First-principles data

HSE06 on a learned potential's paths gives Ba vacancy hopping in monoclinic BaMn2O(PO4)2 (space group C2) (ion charge: 2, path: the easiest) a migration energy ΔEm of 1.85 eV.